[DFT-r2SCAN] PtPd2In [P4/mmm]: bulk modulus = 181 GPa
[DFT-r2SCAN] Cu3Sn4 [C2/m], +3.38% shear strain between [100] and [010]: calculated band gap = 0.00 eV